Calculated properties

crystal  system  theory  remark  result
TMS-silylated amorphous SiO2 with 2.1 O-SiMe3 and 2.1 OH per nm²  C atom (in C6H10; bonded to 2 C, and to Si of the surface) of reacted 3-hexyne (turned into C7H13 (with CH3 from the slab, on Si)), 0.69 nm⁻² coverage  HSE06 ΔSCF on r²SCAN+rVV10 geometries  its lab check passed, but had no case like this; one small patch, and a learned potential made the glass; the surface is metastable, as it has a lower form; other products may be lower  C 1s core-level binding energy (CLBE, from the surface's pre-adsorption vacuum level, aligned to one measured peak) 288.36 eV
clean (100)-oriented TiN surface  C atom (in C4H12HfN2; bonded to 3 H and N; C-N 1.44 Å) of the adsorbed product of the step Hf(NMe2)3* → Hf(NMe2)2* + NMe2* (earlier: Hf(NMe2)4 dissociates at its bond to NMe2), 0.86 nm⁻² coverage  r²SCAN ΔSCF on r²SCAN+rVV10 geometries  its lab check passed, but had no case like this; the program warned about the relaxation's electronic state; the product may have lower forms; the hole is probably overscreened in this small cell  EB(C 1s) (EF = 0, calibrated to one experimental line) 286.40 eV
bare wurtzite ZnO(10-10)  C atom (in C9H21O3Ti; bonded to 3 H and C; C-C 1.52 Å; one of 2 alike) of the adsorbed product of the step Ti(OiPr)4 → Ti(OiPr)3* + OiPr*, coverage 0.75 per nm²  PBEsol ΔSCF on r²SCAN+rVV10 geometries  its lab check passed, but had no case like this; the product may have lower forms  C 1s core-level binding energy (CLBE, from the surface's pre-adsorption vacuum level, aligned to one measured peak) 290.72 eV
pristine β-Si3N4(0001)  C atom (in C4F5; bonded to F and 2 C, and to N of the surface) of reacted octafluorocyclobutane (split into C4F5 (on N and Si) and 3 × F (on Si)), 0.67 nm⁻² coverage  PBEsol ΔSCF on r²SCAN+rVV10 geometries  its lab check passed, but had no case like this; the surface is metastable, as it has a lower form; other products may be lower  C 1s core-level binding energy (CLBE, from the surface's pre-adsorption vacuum level, aligned to one measured peak) 294.79 eV
hydroxylated m-HfO2(-111) with terminal and bridging OH coverages of 2.3 and 2.3 nm⁻²  C atom (in C11H19O2; bonded to H and 2 C) of reacted 2,2,6,6-tetramethyl-3,5-heptanedione (enol) (split into C11H19O2 (on Hf) and H (on O)), 0.57 nm⁻² coverage  PBEsol ΔSCF on r²SCAN+rVV10 geometries  its lab check passed, but had no case like this; other products may be lower  C 1s core-level binding energy (CLBE, from the surface's pre-adsorption vacuum level, aligned to one measured peak) 289.36 eV
unpassivated germanium (100) in the p(2×2) tilted-dimer structure  C atom (in C8H13Pt; bonded to 3 H and C) of reacted Pt(MeCp)Me3 (split into C8H13Pt (on Ge) and CH3 (on Ge)), 0.78 nm⁻² coverage  HSE06 ΔSCF on r²SCAN+rVV10 geometries  its lab check passed, but had no case like this; other products may be lower  C 1s core-level binding energy (CLBE, from the surface's pre-adsorption vacuum level, aligned to one measured peak) 290.34 eV
bare monoclinic ZrO2(-111)  C atom (bonded to 3 H and N; one of 3 alike) of intact adsorbed NMe3, coverage 0.75 per nm²  PBEsol ΔSCF on r²SCAN+rVV10 geometries  its lab check passed, but had no case like this  C 1s core-level binding energy (CLBE, from the surface's pre-adsorption vacuum level, aligned to one measured peak) 291.07 eV
hydroxylated hexagonal La2O3(0001) (10.0 OH/nm²)  C atom (in C4H13HfN2O; bonded to 3 H and N; one of 4 alike) of the adsorbed product of the step O-Hf(NMe2)3* + H2O → O-Hf(NMe2)2(OH)* + HNMe2 (earlier: Hf(NMe2)4 binds at O-H and loses NMe2 as HNMe2), 0.83 nm⁻² coverage  PBEsol ΔSCF on r²SCAN+rVV10 geometries  its lab check passed, but had no case like this; one of several forms of this termination; the surface is metastable, as it has a lower form; the product may have lower forms; a little less sure, as it converged slowly  C 1s core-level binding energy (CLBE, from the surface's pre-adsorption vacuum level, aligned to one measured peak) 288.89 eV
clean (100)-oriented MgO surface  C atom (bonded to 2 F and C, and to O of the surface) of intact adsorbed hexafluorobutadiene, 0.71 nm⁻² coverage  r²SCAN ΔSCF on r²SCAN+rVV10 geometries  its lab check passed, but had no case like this; at best metastable, as a reacted form is lower; less sure, as electrons probably drifted into a level that the hole pulls down  C 1s core-level binding energy (CLBE, from the surface's pre-adsorption vacuum level, aligned to one measured peak) 295.27 eV
Si(100)-(2×1), with one F on each dimer atom  C atom (in C9H17N2Zr; bonded to 3 H and N; one of 4 alike) of reacted ZrCp(NMe2)3 (split into C9H17FN2Zr (with F from the slab, on F) and C2H6N (on Si)), coverage 0.85 per nm²  PBEsol ΔSCF on r²SCAN+rVV10 geometries  its lab check passed, but had no case like this; other products may be lower  C 1s core-level binding energy (CLBE, from the surface's pre-adsorption vacuum level, aligned to one measured peak) 291.17 eV
bare W(110)  C atom (bonded to 2 H and 2 C) of intact adsorbed butanal, coverage 0.88 per nm²  PBEsol ΔSCF on r²SCAN+rVV10 geometries  its lab check passed, but had no case like this  EB(C 1s) (EF = 0, calibrated to one experimental line) 285.02 eV
OH-terminated amorphous Al2O3 (7.2 OH nm⁻²)  C atom (bonded to 2 H, N and C) of intact adsorbed EtNH2, 0.90 nm⁻² coverage  r²SCAN ΔSCF on r²SCAN+rVV10 geometries  one small patch, and a learned potential made the glass; the surface is metastable, as it has a lower form  C 1s core-level binding energy (CLBE, from the surface's pre-adsorption vacuum level, aligned to one measured peak) 291.71 eV
bare (111)-oriented copper surface  C atom (in CH3; bonded to 3 H, and to 3 Cu of the surface) of the adsorbed product of the step NMe2* → NMe* + CH3* (earlier: NMe2 is adsorbed alone), 1.14 nm⁻² coverage  RPBE ΔSCF on r²SCAN+rVV10 geometries  its lab check passed, but had no case like this; the product may have lower forms  EB(C 1s) (EF = 0, calibrated to one experimental line) 283.78 eV
bare (110)-oriented tantalum surface  C atom (in C14H17Ru; bonded to H and 2 C, and to 2 Ta of the surface) of reacted Ru(EtCp)2 (split into C14H17Ru (on Ta) and H (on Ta)), 0.81 nm⁻² coverage  RPBE ΔSCF on r²SCAN+rVV10 geometries  its lab check passed, but had no case like this; other products may be lower  EB(C 1s) (EF = 0, calibrated to one experimental line) 284.36 eV
OH-terminated amorphous InGaZnO4 (6.9 OH nm⁻²)  C atom (in C2H7NSi; bonded to 3 H and N; one of 2 alike) of the adsorbed product of the step O-H* + O-SiH(NMe2)2* → (O)2SiH(NMe2)* + HNMe2 (earlier: SiH(NMe2)3 binds at O-H and loses NMe2 as HNMe2), 0.86 nm⁻² coverage  HSE06 ΔSCF on r²SCAN+rVV10 geometries  its lab check passed, but had no case like this; one small patch, and a learned potential made the glass; the surface is metastable, as it has a lower form; the product may have lower forms  C 1s core-level binding energy (CLBE, from the surface's pre-adsorption vacuum level, aligned to one measured peak) 290.51 eV
bare (111)-oriented iridium surface  C atom (bonded to 3 H and Si; one of 3 alike) of intact adsorbed SiMe3(OH), 0.98 nm⁻² coverage  PBEsol ΔSCF on r²SCAN+rVV10 geometries  its lab check passed, but had no case like this  EB(C 1s) (EF = 0, calibrated to one experimental line) 283.72 eV
bare (0001)-oriented ruthenium surface  C atom (bonded to 2 H, N and C; one of 6 alike) of intact adsorbed Ta(NtBu)(NEt2)3, 0.63 nm⁻² coverage  r²SCAN ΔSCF on r²SCAN+rVV10 geometries  its lab check passed, but had no case like this  EB(C 1s) (EF = 0, calibrated to one experimental line) 285.52 eV
distorted cubic TaN(100) without adsorbates  C atom (bonded to 2 H, C and S) of intact adsorbed BuSH, 0.65 nm⁻² coverage  RPBE ΔSCF on r²SCAN+rVV10 geometries  its lab check passed, but had no case like this; the thin slab distorts; the surface is metastable, as it has a lower form; the slab is probably too thin, so it may be 0.4 eV off  EB(C 1s) (EF = 0, calibrated to one experimental line) 286.13 eV
bare (111)-oriented rhodium surface  C atom (in C2H6Al; bonded to 3 H and Al, and to Rh of the surface) of the adsorbed product of the step AlMe3 → AlMe2* + Me*, 1.01 nm⁻² coverage  r²SCAN ΔSCF on r²SCAN+rVV10 geometries  its lab check passed, but had no case like this; the product may have lower forms  EB(C 1s) (EF = 0, calibrated to one experimental line) 283.58 eV
Mo(110), with half a layer of O in threefold hollows (2×1)  C atom (bonded to 3 H and C; one of 4 alike) of intact adsorbed Si(OEt)4, coverage 0.89 per nm²  r²SCAN ΔSCF on r²SCAN+rVV10 geometries  its lab check passed, but had no case like this; at best metastable, as a reacted form is lower; the hole is probably overscreened in this small cell  EB(C 1s) (EF = 0, calibrated to one experimental line) 285.18 eV